{"formula": "monoclinic B2NP", "sg": "Cm, no. 8", "case": "point defect S(N) (site 2 of 3), 1/6 substitution", "xc": "PW91", "calculated largest gap near EF [eV]": 0.786, "calculated occupied-unoccupied gap [eV]": 0.000}
{"formula": "rhombohedral AlInO3", "sg": "R3m, no. 160", "xc": "DFT (r2SCAN)", "remark": "doubtful: it includes the strain energy of another functional's geometry", "formation enthalpy [eV/atom]": -2.53}
{"formula": "cubic Al4YPr", "sg": "F-43m, no. 216", "xc": "DFT-PBE", "DOS within ~0.4 eV of EF [states/eV per atom]": 1.391, "degree of spin polarisation around EF [%]": 59.63, "largest local spin magnetic moment μ_spin [Bohr magnetons]": 2.031}
{"formula": "LuNbO4", "sg": "P21", "case": "(001) surface, 5.3 Å film", "xc": "LAK", "ionisation energy [eV]": 4.15}
{"formula": "monoclinic ordered Ga0.5Al0.5Sb", "sg": "Cm, no. 8", "case": "(010) surface, film thickness 8.8 Å", "xc": "DFT-PBE", "average nearest-neighbor distance ⟨dNN⟩ [Å]": 2.683, "z_max − z_min of the slab's atomic positions [Å]": 7.227, "minimum nearest-neighbour distance [Å]": 2.669}
{"formula": "Ge3Si3N8", "sg": "P-6", "case": "neutral Ge vacancy, 28-atom cell, from the pure elements", "xc": "SevenNet-l3i5 (machine-learned potential)", "formation energy [eV]": 8.74}
{"formula": "hexagonal titanium nitride", "sg": "P63/mmc, no. 194", "xc": "DFT (LDA)", "DOS within ~0.4 eV of EF [states/eV per atom]": 0.375}
{"formula": "trigonal MoSSe", "sg": "P3m1, no. 156", "xc": "MACE-MPA-0 (machine-learned potential)", "remark": "doubtful: it includes the strain energy of another functional's geometry", "formation enthalpy [eV/atom]": -0.73}
{"formula": "hexagonal tungsten disulfide", "sg": "P63/mmc, no. 194", "case": "neutral point defect V(W), S-rich limit, 24-atom supercell", "xc": "rev-vdW-DF2", "formation energy [eV]": 3.17}
{"formula": "triclinic Si2As3PO14", "sg": "P1, no. 1", "xc": "DFT-PBEsol", "mean interatomic distance between arsenic and its 4 nearest neighbouring atoms [Å]": 1.699}
{"formula": "hexagonal WZrN2", "sg": "P-6, no. 174", "xc": "DFT-PBEsol", "formation enthalpy [eV/atom]": -1.08}
{"formula": "monoclinic Ga2InAlP3As", "sg": "Pm, no. 6", "xc": "DFT-PBE", "V/N [Å³ per atom]": 23.1}
{"formula": "cubic TiNi4SiO8", "sg": "F-43m, no. 216", "case": "point defect Sb(Ni), 1/8 substitution", "xc": "DFT-PBEsol", "M_tot per cell [Bohr magnetons]": 13, "largest local spin magnetic moment μ_spin [Bohr magnetons]": 1.508}
{"formula": "barium monosilicide", "case": "slab cut parallel to the (100) plane, thickness ~7 Å, Ca replacing the outermost Ba atoms", "xc": "r2SCAN+D4", "work function φ [eV]": 3.56}
{"formula": "tetragonal Co2YGe2", "sg": "I4/mmm, no. 139", "case": "(100) surface, film thickness 3.9 Å", "xc": "DFT (r2SCAN)", "work function φ [eV]": 4.32}
{"formula": "rhombohedral ZrHfCs4Br12", "sg": "R-3m, no. 166", "xc": "DFT-PBE", "remark": "doubtful: it includes the strain energy of another functional's geometry", "formation enthalpy [eV/atom]": -2.08}
{"formula": "cubic Bi2Au", "sg": "Fm-3m, no. 225", "case": "(111) surface, film thickness 4.1 Å", "xc": "DFT-PBE", "average nearest-neighbor distance ⟨dNN⟩ [Å]": 3.006, "z_max − z_min of the slab's atomic positions [Å]": 1.649, "minimum nearest-neighbour distance [Å]": 3.006}
{"formula": "NaCl-type calcium selenide", "case": "(001) surface, film thickness 8.8 Å", "measured": "bulk CaSe (NaCl type, Fm-3m): band gap = 3.85 eV (single crystal, 2 K, indirect, X conduction band to Γ valence band)", "xc": "HSE06@PBE", "calculated Eg [eV]": 3.44}
{"formula": "In3GaSe4", "sg": "P3m1", "case": "S substituting for Se (site 4 of 4), 1 in 16", "xc": "SevenNet-l3i5+D3(BJ) (machine-learned potential)", "substitution energy E_sub [eV]": -0.27}
{"formula": "monoclinic LuLa2Cs3S6", "sg": "C2/m, no. 12", "xc": "DFT-PBEsol", "bulk modulus B0 [GPa]": 42}
{"formula": "tetragonal BiPb", "sg": "P4/mmm, no. 123", "case": "(110) surface, film thickness 12.5 Å", "xc": "DFT-PBEsol", "work function φ [eV]": 3.80}
{"formula": "orthorhombic Pd3Rb2Se4", "sg": "Fddd, no. 70", "xc": "DFT-PBEsol", "V/N [Å³ per atom]": 26.3}
{"formula": "TiSnS3Se", "sg": "P3m1", "xc": "PBE+D3(BJ)", "cell length a [Å]": 3.554, "unit cell dimension c [Å]": 11.72}
{"formula": "orthorhombic ordered NiGe0.5Si0.5", "sg": "Pmm2, no. 25", "case": "(110) surface, film thickness 6.8 Å", "xc": "DFT (LDA)", "DOS within ~0.2 eV of EF [states/eV per atom]": 0.371}